First-principles data

Formula  Functional  Density [g/cm³]  Number density [atoms/nm³]  Mean coordination of the cations
glassy silicon yttrium titanium oxynitride (Y/(Si+Y+Ti) = 0.3, Ti/(Si+Y+Ti) = 0.06, N/(N+O) = 0.4)  a learned potential  3.623  78.153  4.822